Computed values

Crystal, Space group, System, Theory, Result
C16H21ClNRu, P-1, 99Ru Mössbauer spectrum, r²SCAN+rVV10, Ru Mössbauer isomer shift with respect to ruthenium metal -0.62 mm/s; signed quadrupole coupling constant (QCC) of Ru -1.01 mm/s; electric field gradient V_zz at Ru -13.0 ×10²¹ V/m²; asymmetry parameter η of the Ru EFG tensor 0.93
WFeRuZn, F4̄3m, 99Ru Mössbauer parameters, DFT-r2SCAN, Ru Mössbauer isomer shift with respect to ruthenium metal -0.08 mm/s; signed quadrupole coupling constant (QCC) of Ru 0.05 mm/s; electric field gradient V_zz at Ru 0.64 ×10²¹ V/m²; asymmetry parameter η of the Ru EFG tensor 0.00
LuRuB₂, Pnma, 99Ru Mössbauer parameters, DFT-r2SCAN, Ru Mössbauer isomer shift with respect to ruthenium metal -0.17 mm/s; signed quadrupole coupling constant (QCC) of Ru 0.45 mm/s; electric field gradient V_zz at Ru 5.85 ×10²¹ V/m²; asymmetry parameter η of the Ru EFG tensor 0.87
LaNiRu, Imma, 99Ru Mössbauer parameters, DFT-r2SCAN, Ru Mössbauer isomer shift with respect to ruthenium metal 0.10 mm/s; signed quadrupole coupling constant (QCC) of Ru -0.62 mm/s; electric field gradient V_zz at Ru -7.95 ×10²¹ V/m²; asymmetry parameter η of the Ru EFG tensor 0.69
ScTaRu, Cmcm, 99Ru Mössbauer parameters, DFT-r2SCAN, Ru Mössbauer isomer shift with respect to ruthenium metal -0.03 mm/s; signed quadrupole coupling constant (QCC) of Ru 0.07 mm/s; electric field gradient V_zz at Ru 0.95 ×10²¹ V/m²; asymmetry parameter η of the Ru EFG tensor 0.95
Sr₄Fe₃RuO₁₂, P4/mmm, 99Ru Mössbauer parameters, DFT-r2SCAN, Ru Mössbauer isomer shift with respect to ruthenium metal 0.11 mm/s; signed quadrupole coupling constant (QCC) of Ru 0.24 mm/s; electric field gradient V_zz at Ru 3.10 ×10²¹ V/m²; asymmetry parameter η of the Ru EFG tensor 0.00
NbCoRuGa, F-43m, 99Ru Mössbauer spectrum, DFT-r2SCAN, Ru Mössbauer isomer shift with respect to ruthenium metal -0.17 mm/s; signed quadrupole coupling constant (QCC) of Ru -0.04 mm/s; electric field gradient V_zz at Ru -0.56 ×10²¹ V/m²; asymmetry parameter η of the Ru EFG tensor 0.00
Y₁₀RuIn₃, P6₃/mmc, 99Ru Mössbauer parameters, DFT-r2SCAN, Ru Mössbauer isomer shift with respect to ruthenium metal 0.32 mm/s; signed quadrupole coupling constant (QCC) of Ru 0.98 mm/s; electric field gradient V_zz at Ru 12.6 ×10²¹ V/m²; asymmetry parameter η of the Ru EFG tensor 0.00
BaTiRuP₂, I4̄m2, 99Ru Mössbauer parameters, DFT-r2SCAN, Ru Mössbauer isomer shift with respect to ruthenium metal -0.34 mm/s; signed quadrupole coupling constant (QCC) of Ru 0.12 mm/s; electric field gradient V_zz at Ru 1.60 ×10²¹ V/m²; asymmetry parameter η of the Ru EFG tensor 0.00
HfRuP, P-62m, 99Ru Mössbauer spectrum, DFT-r2SCAN, Ru Mössbauer isomer shift with respect to ruthenium metal -0.40 mm/s; signed quadrupole coupling constant (QCC) of Ru -0.35 mm/s; electric field gradient V_zz at Ru -4.58 ×10²¹ V/m²; asymmetry parameter η of the Ru EFG tensor 0.60
CrMnRu₄Ga₂, P4/mmm, 99Ru Mössbauer parameters, DFT-r2SCAN, Ru Mössbauer isomer shift with respect to ruthenium metal -0.33 mm/s
YNbRu2, Fm-3m, 99Ru Mössbauer spectrum, DFT-r2SCAN, Ru Mössbauer isomer shift with respect to ruthenium metal -0.09 mm/s; signed quadrupole coupling constant (QCC) of Ru 0.00 mm/s